DFT results

crystal & symmetry & method & remark & formation energy [eV/atom] \\
\hline
ZrSb2O6F2 & P-3m1 & vdW-DF-cx & - & -1.81 \\
Ca3MgPNI2 & Pm & DFT-r2SCAN & - & -1.40 \\
Na2K3Br5 & C2/m & DFT-PBEsol & - & -1.77 \\
RhCu7 & P4/mmm & DFT-PBEsol & - & 0.02 \\
MnZnSi & I4/mmm & DFT-r2SCAN & - & 0.07 \\
ZnSc2In & Cmcm & DFT-HSE06 & - & -0.45 \\
In4BAs4Sb & R3m & r2SCAN+D4 & - & -0.03 \\
L12-ordered Ni3Co & - & DFT-r2SCAN & - & 0.01 \\
Zr6Ta3IrRh2 & Cmmm & PET-MAD-S 1.6 (machine-learned potential) & - & -0.39 \\
Zr2Nb2AlGa & Cmcm & r2SCAN+SOC & - & -0.43 \\
TiAg2 & P4/nmm & DFT-r2SCAN & - & -0.03 \\
SrLaAg2Ge2 & P-3m1 & DFT-PBEsol & doubtful: it relaxed to a cell whose proportions differ from the given one's by over 8% & -0.57 \\
MgRuNi2C & P4/mmm & AM05 & - & -0.13 \\
Pb2Hg2Se3Te & P3m1 & SevenNet-l3i5 (machine-learned potential) & - & -0.27 \\
HfTi2ZrO8 & Imm2 & DFT-r2SCAN & - & -3.57 \\
In5Al3N4Sb4 & R3m & DFT-PBEsol & - & -0.02 \\